DFT results

Calculations on the (111) surface of SrBi3 in Pm-3m (11.5 Å film) with revPBE+D3(BJ) (remark: doubtful: it includes the strain energy of another functional's geometry) yield a γ_surf of 0.80 J m-2.
Calculations on Sb₂SeTe₂(010) surface in C2/m, no. 12 (6.3 Å thick film) with PET-MAD-S 1.6+D3(BJ) (machine-learned potential) yield a γ_surf of 0.43 J m-2.